{"compound": "CaCdC2O6", "space_group": "P21/c", "method": "mBJ", "remark": "doubtful", "mean electron mass [m_e]": 2.03}
{"compound": "SnPbGe2Se4", "space_group": "Pm, #6", "method": "DFT-r2SCAN", "mean electron mass [m_e]": 0.37}
{"compound": "Mg3CdHg2Zn2Te8", "space_group": "C2, #5", "method": "DFT-PBE", "mean electron mass [m_e]": 0.09}
{"compound": "BiSbSeTe2", "space_group": "P2/m, #10", "system": "nanosheet, 2 layers", "method": "r2SCAN+D3(BJ)", "mean electron mass [m_e]": 0.10}